With DFT-HSE06, we obtain for Tl substituting for Cs in CsCaBr3 in Cmcm (1 in 6) a calculated maximum gap around the Fermi energy of 5.470 eV and a calculated gap between the highest occupied and lowest unoccupied levels of 5.470 eV.
With DFT-PBEsol, we obtain for a neutral Hf vacancy in HfNbO4 in P-421m (24-atom cell, from the pure elements) a ΔE_f of 3.2 eV.
With MACE-MPA-0 (machine-learned potential), we obtain for Ag2BiAlS4 in No. 31 a bulk modulus B_0 of 33 GPa.
Calculations on the La3PdGe3(010) surface in No. 44 (10.8 Å thick) with PET-OMat-S (machine-learned potential) yield a surface energy of 1.0 J/m2.